Crystal & Space group & Case & Functional & Remark & Result \\
\hline
ZrRuMnAl & F-43m & -0.8% uniaxial strain along [001] & PBEsol+DMFT & - & largest lasting moment of a d shell in the paramagnet 2.217 μB; largest instantaneous moment of a d shell 2.726 μB \\
Au$_2$Co$_2$TeO$_6$ & C2/m & +4.5% biaxial strain in the (010) plane & PBEsol+DMFT & - & largest lasting moment of a d shell in the paramagnet 2.882 μB; largest instantaneous moment of a d shell 2.905 μB \\
Pt$_5$Ni$_2$ & I4/mmm & +0.5% uniaxial strain along [110] & PBEsol+DMFT & - & largest lasting moment of a d shell in the paramagnet 0.347 μB; largest instantaneous moment of a d shell 1.042 μB; mass enhancement of the quasiparticles 1.415 \\
YFeGa & P4/nmm & - & PBEsol+DMFT & - & largest lasting moment of a d shell in the paramagnet 0.525 μB; largest instantaneous moment of a d shell 1.823 μB; mass enhancement of the quasiparticles 1.417 \\
Mo$_3$AgO$_8$ & C2/m & - & PBEsol+DMFT & - & largest lasting moment of a d shell in the paramagnet 0.776 μB; largest instantaneous moment of a d shell 1.799 μB; mass enhancement of the quasiparticles 1.675 \\
WCo7 & Fm-3m & - & PBEsol+DMFT & - & largest lasting moment of a d shell in the paramagnet 0.894 μB; largest instantaneous moment of a d shell 1.671 μB; mass enhancement of the quasiparticles 1.903 \\
GeCrF$_6$ & R-3m & on the lattice of GeWF6 & PBEsol+DMFT & - & largest lasting moment of a d shell in the paramagnet 3.918 μB; largest instantaneous moment of a d shell 3.941 μB \\
Ti$_6$C$_2$O & P4$_2$/mnm & - & PBEsol+DMFT & - & largest lasting moment of a d shell in the paramagnet 0.126 μB; largest instantaneous moment of a d shell 1.591 μB; mass enhancement of the quasiparticles 1.192 \\
Co$_4$CuPt$_3$ & Cm & - & PBEsol+DMFT & - & largest lasting moment of a d shell in the paramagnet 1.386 μB; largest instantaneous moment of a d shell 1.809 μB; mass enhancement of the quasiparticles 2.766 \\
FePtNi4 & Cmmm & +4.5% biaxial strain in the (100) plane & PBEsol+DMFT & - & largest lasting moment of a d shell in the paramagnet 2.696 μB; largest instantaneous moment of a d shell 2.879 μB \\
W$_2$VSnS$_8$ & Imm2 & - & PBEsol+DMFT & - & largest lasting moment of a d shell in the paramagnet 0.955 μB; largest instantaneous moment of a d shell 1.938 μB; mass enhancement of the quasiparticles 2.066 \\
Ti$_2$Fe$_7$ & Fmmm & - & PBEsol+DMFT & - & largest lasting moment of a d shell in the paramagnet 1.079 μB; largest instantaneous moment of a d shell 2.058 μB; mass enhancement of the quasiparticles 2.251 \\
BaRh$_3$Zn$_2$ & P6/mmm & -3.6% biaxial strain in the (0001) plane, other dimensions held & PBEsol+DMFT & - & largest lasting moment of a d shell in the paramagnet 0.131 μB; largest instantaneous moment of a d shell 1.086 μB; mass enhancement of the quasiparticles 1.253 \\
Fe$_3$Co$_2$PdNi$_6$ & Pmm2 & - & PBEsol+DMFT & - & largest lasting moment of a d shell in the paramagnet 2.581 μB; largest instantaneous moment of a d shell 2.781 μB \\
TiRhCoGa & F-43m & - & PBEsol+DMFT & not the ground state & largest lasting moment of a d shell in the paramagnet 0.581 μB; largest instantaneous moment of a d shell 1.548 μB; mass enhancement of the quasiparticles 1.791 \\
Pt$_7$Co & I4/mmm & - & PBEsol+DMFT & not the ground state & largest lasting moment of a d shell in the paramagnet 1.895 μB; largest instantaneous moment of a d shell 2.013 μB \\
Ti4Ir2Co4NiPtAl4 & I-42m & +1% uniaxial strain along [001] & PBEsol+DMFT & - & largest lasting moment of a d shell in the paramagnet 0.745 μB; largest instantaneous moment of a d shell 1.561 μB; mass enhancement of the quasiparticles 2.128 \\
MgPt$_4$PdSb & P4/mmm & - & PBEsol+DMFT & - & largest lasting moment of a d shell in the paramagnet 0.011 μB; largest instantaneous moment of a d shell 0.660 μB; mass enhancement of the quasiparticles 1.006 \\
MgTiIrAl & F-43m & - & PBEsol+DMFT & - & largest lasting moment of a d shell in the paramagnet 0.056 μB; largest instantaneous moment of a d shell 1.635 μB \\
Sc$_3$Ru$_2$Pt & P4/mmm & - & PBEsol+DMFT & - & largest lasting moment of a d shell in the paramagnet 0.053 μB; largest instantaneous moment of a d shell 1.421 μB; mass enhancement of the quasiparticles 1.049 \\
RbLiCoSe2 & I-4m2 & on the lattice of RbLiCdSe2 & PBEsol+DMFT & - & largest lasting moment of a d shell in the paramagnet 2.234 μB; largest instantaneous moment of a d shell 2.335 μB \\
MnCuSi & Cm & - & PBEsol+DMFT & - & largest lasting moment of a d shell in the paramagnet 1.688 μB; largest instantaneous moment of a d shell 2.432 μB \\
Fe2CdSi & P4/mmm & - & PBEsol+DMFT & - & largest lasting moment of a d shell in the paramagnet 0.766 μB; largest instantaneous moment of a d shell 1.810 μB; mass enhancement of the quasiparticles 1.948 \\
Hf3TiFe2 & Amm2 & on the lattice of Hf3TiRu2 & PBEsol+DMFT & - & largest lasting moment of a d shell in the paramagnet 0.555 μB; largest instantaneous moment of a d shell 1.747 μB; mass enhancement of the quasiparticles 1.441 \\
CrSn4C5 & P3m1 & - & PBEsol+DMFT & - & largest lasting moment of a d shell in the paramagnet 2.073 μB; largest instantaneous moment of a d shell 2.613 μB \\
SnTaVS$_6$ & P-31m & - & PBEsol+DMFT & not the ground state & largest lasting moment of a d shell in the paramagnet 0.847 μB; largest instantaneous moment of a d shell 1.905 μB; mass enhancement of the quasiparticles 1.653 \\
CoCu & P-3m1 & at 15 GPa & PBEsol+DMFT & - & largest lasting moment of a d shell in the paramagnet 0.605 μB; largest instantaneous moment of a d shell 1.549 μB; mass enhancement of the quasiparticles 1.846 \\
Ni3Si & Pm-3m & - & PBEsol+DMFT & - & largest lasting moment of a d shell in the paramagnet 0.076 μB; largest instantaneous moment of a d shell 1.003 μB; mass enhancement of the quasiparticles 1.475 \\
PtPdHgIn & Pmmm & - & PBEsol+DMFT & - & largest lasting moment of a d shell in the paramagnet 0.021 μB; largest instantaneous moment of a d shell 0.620 μB; mass enhancement of the quasiparticles 1.007 \\
Zr$_2$Ta$_3$Cr & R-3m & -1.2% uniaxial strain along [1-100] & PBEsol+DMFT & - & largest lasting moment of a d shell in the paramagnet 0.640 μB; largest instantaneous moment of a d shell 2.047 μB; mass enhancement of the quasiparticles 1.157 \\
KVHFI$_2$ & Pmmm & - & PBEsol+DMFT & - & largest lasting moment of a d shell in the paramagnet 2.136 μB; largest instantaneous moment of a d shell 2.351 μB \\
B2 TiPt & Pm-3m & - & PBEsol+DMFT & - & largest lasting moment of a d shell in the paramagnet 0.265 μB; largest instantaneous moment of a d shell 1.611 μB; mass enhancement of the quasiparticles 1.203 \\